Task: estimate the r2SCAN, against HSE06's band edges result for Fe on Ge's site in α-Ga4GeO8 in C2/m.
Answer: E_C − E_D 2.96 eV, acceptor level above the VBM 2.49 eV and ionisation energy of the defect's deepest level with respect to the closer band edge 1.76 eV

Q: What does r2SCAN, against HSE06's band edges give for Zn on Mg's site in MgO in Fm-3m?
A: The E_C − E_D is 5.60 eV and the ionisation energy of the defect's deepest level with respect to the closer band edge is 0.94 eV.

Task: estimate the r2SCAN, against HSE06's band edges result for substitutional vanadium on the Bi site in monoclinic Bi₇Ta₃O₁₈ in C2/m.
Answer: E_C − E_D 1.14 eV, acceptor level above the VBM 2.40 eV and ionisation energy of the defect's deepest level with respect to the closer band edge 1.62 eV

Task: estimate the r2SCAN, against HSE06's band edges result for substitutional W on the Ta site in orthorhombic Ba₂Ta₂O₇ in Cmcm.
Answer: E_C − E_D 0.80 eV and ionisation energy of the defect's deepest level with respect to the closer band edge 0.80 eV

Task: estimate the r2SCAN, against HSE06's band edges result for Co on Ni's site in Mg2Ni3O8 in C2/m.
Answer: E_C − E_D 1.46 eV, ionisation energy of the defect's deepest level with respect to the closer band edge 1.15 eV, acceptor level above the VBM 1.93 eV, classical capture barrier 2.61 eV and E_peak of the acceptor emission 1.30 eV

Q: What does r2SCAN, against HSE06's band edges give for substitutional Co on the In site in orthorhombic AgInS₂?
A: The E_C − E_D is 1.43 eV, the acceptor level above the VBM is 0.81 eV and the ionisation energy of the defect's deepest level with respect to the closer band edge is 0.80 eV.

Q: What does a hydrogen-like model (on r2SCAN's band mass) give for an interstitial Mg atom in tetragonal Al₂CTe in I4̄2d (remark: a hydrogen-like estimate)?
A: The E_C − E_D is 0.03 eV and the ionisation energy of the defect's deepest level with respect to the closer band edge is 0.10 eV.

Q: What does r2SCAN, against HSE06's band edges give for substitutional Ti on the Ga site in GaAs?
A: The E_C − E_D is 0.80 eV, the acceptor level above the VBM is 1.17 eV and the ionisation energy of the defect's deepest level with respect to the closer band edge is 0.55 eV.

Task: estimate the r2SCAN, against HSE06's band edges result for an interstitial C atom in tetragonal ordered Hf₀.₅Zr₀.₅O₂ in P4̄m2.
Answer: E_C − E_D 2.08 eV and ionisation energy of the defect's deepest level with respect to the closer band edge 2.56 eV

Task: estimate the r2SCAN, against HSE06's band edges result for an interstitial Li atom in triclinic Sr₄Sn₄O₁₁ in P1.
Answer: E_C − E_D 0.65 eV, acceptor level above the VBM 1.43 eV and ionisation energy of the defect's deepest level with respect to the closer band edge 0.65 eV

Q: What does r2SCAN, against HSE06's band edges give for substitutional Tl on the Pb site in orthorhombic Pb₃ZrTi₂O₉ in Pmm2?
A: The E_C − E_D is 2.68 eV, the ionisation energy of the defect's deepest level with respect to the closer band edge is 0.71 eV, the acceptor level above the VBM is 0.71 eV, the classical capture barrier is 0.94 eV and the E_peak of the acceptor emission is 1.89 eV.

Task: estimate the r2SCAN+rVV10, against HSE06's band edges result for substitutional Zr on the Bi site in tetragonal BiCoC₃O₃ in I4₁/amd.
Answer: E_C − E_D 0.93 eV, acceptor level above the VBM 1.84 eV, ionisation energy of the defect's deepest level with respect to the closer band edge 0.93 eV, defect emission peak energy 1.42 eV and classical capture barrier 1.20 eV